At the DFT-PBEsol level, a P-for-Sb substitution in Ca4InSb (P4/mmm) (1 of 4 replaced) shows a density of states within about 0.4 eV of the Fermi energy of 0.470 states/eV per atom.

At the r2SCAN+SOC level, a neutral C interstitial in Ca4AuAg2 (R-3m) (28-atom cell) shows a density of states within about 0.4 eV of the Fermi energy of 0.576 states/eV per atom.

According to DFT-r2SCAN, a neutral Ga vacancy in Sr2Pt2GaAl (C2/c) (24-atom cell) has a density of states within about 0.4 eV of the Fermi energy of 0.496 states/eV per atom.

According to DFT-PBEsol, Hf5TaRu6 (Immm) has a density of states within about 0.4 eV of the Fermi energy of 0.469 states/eV per atom.

According to DFT-HSE06, a Lu-for-Cr substitution in C11b Cr2Al (1 of 18 replaced) has a density of states within about 0.4 eV of the Fermi energy of 0.446 states/eV per atom.

At the r2SCAN+SOC level, a N-for-S substitution (next to 3 Cu and 1 Ge) in Cu2GeS3 (Imm2) (1 of 15 replaced) shows a density of states within about 0.4 eV of the Fermi energy of 0.195 states/eV per atom.

At the DFT-HSE06 level, HfMn5O6 (P-6) (remark: not the ground state) shows a density of states within about 0.4 eV of the Fermi energy of 0.097 states/eV per atom, a near-EF spin polarization of -70.60 %, a largest local spin magnetic moment μ_spin of 4.462 μ_B and a mixing enthalpy with respect to P-62m HfO and P-62m MnO of -117.1 meV per atom.

At the optB86b-vdW level, Li2CuRhO4 (P2/m) shows a density of states within about 0.4 eV of the Fermi energy of 0.474 states/eV per atom, a near-EF spin polarization of -2.84 % and a largest local spin magnetic moment μ_spin of 0.397 μ_B.

At the DFT-HSE06 level, Cd substituting for Mg (next to 10 Mg) in CaMg11Pd (C2/m) (4.55% Cd) shows a density of states within about 0.4 eV of the Fermi energy of 0.409 states/eV per atom.

At the DFT-HSE06 level, an I-for-Te substitution in PdTe2 (P-3m1) (5.56% I substitution) shows a density of states within about 0.4 eV of the Fermi energy of 0.393 states/eV per atom.

According to HISS, Zr2O (P-31m) has a density of states within about 0.4 eV of the Fermi energy of 0.255 states/eV per atom.

According to DFT-PBEsol, a Cl-for-Se substitution (next to 1 Hf and 2 Ti) in a sheet of HfTi2VSe8 (1 of 16 replaced) has a density of states within about 0.4 eV of the Fermi energy of 0.427 states/eV per atom, a near-EF spin polarization of 40.78 %, a cell spin magnetic moment of 3.298 μ_B and a largest local spin magnetic moment μ_spin of 1.230 μ_B.

At the DFT-PBEsol level, a neutral Hf vacancy in Hf2Mo4CN5 (C2) (36-atom cell) shows a density of states within about 0.4 eV of the Fermi energy of 0.328 states/eV per atom.

At the DFT-PBEsol level, neutral antisite Sc on the In sublattice in ScIrCoIn (F-43m) (simulation box of 32 atoms) (remark: doubtful) shows a density of states within about 0.4 eV of the Fermi energy of 0.448 states/eV per atom.

According to DFT-HSE06, a Br-for-S substitution (site 2 of 2) in Y6As2PS3 (P-1) (1 of 9 replaced) has a density of states within about 0.4 eV of the Fermi energy of 0.281 states/eV per atom.

At the DFT (LDA) level, A15 V3Au shows a density of states within about 0.4 eV of the Fermi energy of 1.430 states/eV per atom.